Calculated properties

| crystal | system | method | remark | average Bader charge of Hf [e] |
|---|---|---|---|---|
| tetragonal (P42/nmc) HfO2:Y with Y at a cation-site fraction of 6.25% and compensating V_O at an O-site fraction of 1.56% | coherent with the (001) plane of the polar phase at +3% biaxial strain, in its own most stable orientation, one SQS supercell (Hf30Y2O63) | r2SCAN+rVV10 | the tetragonal cell is distorted, and is tetragonal only on average | 2.73 |